Simulation summary

formula & space group & system & method & D(E) averaged from about 0.4 eV below to about 0.4 eV above E$_{F}$ [states/eV per atom] \\
\hline
SrCaIr$_{3}$Rh & R3m, No. 160 & - & optB88-vdW & 1.006 \\
TaNbN$_{2}$ & P$\bar{6}$2m, No. 189 & neutral tantalum vacancy (V$_\text{Ta}$) (site 1 of 2), 36-atom simulation cell & PBEsol & 0.222 \\